crystal  space group  theory  cell volume per atom [A^3/atom]
WSiC2  #186  DFT-r2SCAN  11.6